DFT results

At the harmonic transition-state theory on r2SCAN+rVV10//rev-vdW-DF2 level, the reaction Al(Me-amd)(CH3)* → Al(CH3)* + Me-amd* on Al-terminated Ni2Al3(10-11) (Me-amd: N,N'-dimethylacetamidinate) (remark: the same calculation in rev-vdW-DF2 missed its lab check on barriers) shows a log10 of the forward rate constant in s⁻¹ at 200 °C of 4.2, a log10 of the forward rate constant in s⁻¹ at 300 °C of 5.9, a log10 of the forward rate constant in s⁻¹ at 400 °C of 7.1 and a log10(k_rev/s⁻¹) at 300 °C, per site at unit coverages of 3.9.

At the HSE06 hybrid DFT level, a near-interface O vacancy at the nitrided SiO2/Si(001) interface (interface 1, depth 2.7 Å into a-SiO2, 2 silicon neighbors) (remark: one site in one model; this method missed its lab check) shows an effective Hubbard correlation energy U of the defect at charge +1 of -0.38 eV.